{"formula": "Fe-Pt-Ni compound Fe3Pt2Ni", "sg": "C2/m, monoclinic", "case": "(100)-oriented surface, d_slab = 6.4 Å", "xc": "GAM", "work function [eV]": 4.72}